DFT results

## free-standing (111) slab of polar orthorhombic (Pca21) HfO$_{2}$ with 5 cation layers, P along c, adsorption of 2 OH⁻ on the P+ surface and 2 H⁺ on the P− surface per 45 Å²
LDA on r2SCAN+rVV10 geometries results
remark: not checked against measurements; sensitive to the arrangement of H
vacuum level at the polarization's positive face minus that at its negative face: 0.06 eV

## amorphous InGaZnO$_{4}$ with a low mass density of 5.53 g cm⁻³, O atom (bonded to 2 In and 2 Zn; 3.40 Å from the defect) at interstitial H (charge +1; as a hydroxyl; nearest metals Zn at 2.4 Å, Ga at 2.5 Å, Ga at 2.5 Å, In at 2.6 Å and In at 3.0 Å)
r2SCAN results
remark: not checked against measurements; a learned potential made the glass; without the cell's charged background, about 0.2 eV higher per unit of positive charge; with the core hole its sign may differ
initial-state O 1s binding-energy shift (relative to its element's mean in the defect-free film): 0.15 eV
initial-state O 1s binding-energy shift (relative to the same atom without the defect): 0.14 eV

## amorphous 3:2:1 indium-gallium-zinc oxide, In atom (bonded to 5 O at 2.09 to 2.21 Å), no defects, quench #2
r2SCAN with semicore states results
remark: such values missed their lab check, which had only other elements; a learned potential made the glass; the sign means little, as η is near 1
quadrupole coupling C_Q of ¹¹⁵In: 266 MHz

## ZB gallium(III) arsenide, Si-for-Ga substitution, q = +1, n$_{def}$ = 1 × 10²⁰ cm⁻³, no scattering by free carriers
HSE06 (partly with r2SCAN force constants) + T-matrix and Boltzmann transport results
remark: the same calculation in r2SCAN missed its lab check on dopants that give free carriers; the defect's scattering is probably a little low
lattice thermal conductivity at 200 K: 56.6 W/(m K)
lattice thermal conductivity at 400 K: 28.1 W/(m K)
lattice thermal conductivity at 600 K: 18.4 W/(m K)

## gaseous MoCp2Me2, name: bis(cyclopentadienyl)dimethylmolybdenum
B2GP-PLYP-D3(BJ)//ωB97X-D3(BJ) results
remark: not checked against measurements
vertical ionization energy: 6.07 eV
adiabatic ionization energy: 5.86 eV
adiabatic electron affinity: -0.08 eV
anion vertical detachment energy: 0.97 eV

## cubic titanium mononitride in Fm-3m, Ag-for-Ti substitution, element-rich limits at μ$_{i}$ = μ$_{i}$(pure element) or where a vacancy formation energy reaches zero, other compounds neglected
PBEsol on r2SCAN geometries results
remark: not checked against measurements
solution energy (Ti-rich, Ag from bulk Ag): 5.84 eV
solution energy (N-rich, Ag from bulk Ag): 3.30 eV

## KC8 in Fddd, r2SCAN structure, axes a < b < c
HSE06 results
mean Fermi velocity: 8.11 ×10⁵ m/s

## amorphous Ga2O3, Ga atom (neighbours O at 1.87, 1.88, 1.88, 1.99 and 2.07 Å; nearest metal Ga at 2.86 Å; 2.16 Å from the defect) at an O vacancy (charge +1; the missing O was bonded to 4 Ga; nearest metals Ga at 1.8 Å, Ga at 2.2 Å, Ga at 2.2 Å, Ga at 2.3 Å and Ga at 3.4 Å)
LAK on r2SCAN geometries results
remark: not checked against measurements; a learned potential made the glass; the isotropic part lacks core polarization; this form is never the stable one in HSE06
isotropic ⁶⁹Ga hyperfine coupling: 25.3 MHz
principal ⁶⁹Ga hyperfine value (smallest in size): 21.2 MHz
principal ⁶⁹Ga hyperfine value (middle in size): 22.4 MHz
principal ⁶⁹Ga hyperfine value (largest in size): 32.2 MHz